Computed values

LaYIrGa(0 1 0) slab (No. 38), 10.4 Å film | BEEF-vdW | density of states within about 0.2 eV of the Fermi level: 0.891 states/eV per atom
ZrNbRuC (No. 187) | HSE06 | density of states within about 0.2 eV of the Fermi level: 0.494 states/eV per atom
Pt5Cu(1 1 0) slab (No. 123), 7.8 Å film | LDA (remark: doubtful) | density of states within about 0.2 eV of the Fermi level: 1.474 states/eV per atom
IrCo2Pt(1 0 0) slab (No. 129), 5.6 Å film | HSE06 | density of states within about 0.2 eV of the Fermi level: 0.393 states/eV per atom | spin polarisation near the Fermi level: 12.53 %
Zr6AuAg(1 0 0) slab (No. 139), 6.7 Å film | r2SCAN | density of states within about 0.2 eV of the Fermi level: 1.422 states/eV per atom
Ca3Mg4La (No. 123) | OFR2 | density of states within about 0.2 eV of the Fermi level: 1.020 states/eV per atom
MoCr8(1 0 1) slab (No. 139), 8.1 Å film | HSE06 | density of states within about 0.2 eV of the Fermi level: 0.598 states/eV per atom
BaPd2SnSb(0 1 0) slab (No. 11), 4.7 Å film | HSE06 | density of states within about 0.2 eV of the Fermi level: 0.597 states/eV per atom